At the PBEsol+DMFT at 600 K with a fixed double counting, paramagnetic level, V2Mn4Si5 (Ibam) (double counting: fixed, kelvin: 600) shows a theoretical paramagnetic-phase band gap from dynamical mean-field theory of 0.0 eV, a correlation-induced mass enhancement calculated with DMFT of 1.90, a γ per formula unit (DMFT) of 69.3 mJ/(mol K²), a largest long-lived local moment along one axis in paramagnetic DMFT of 0.98 μB and a largest DMFT instantaneous local moment m_inst along the spin quantisation axis of 2.12 μB.